Calculations on Al-site Ga (next to 5 Al and 7 Cu) in Al4Cu3 [C2/m, No. 12] (1-in-20 replacement) with PBE yield a density of electronic states g(E) within roughly 0.4 eV on either side of the Fermi level of 0.340 states/eV per atom.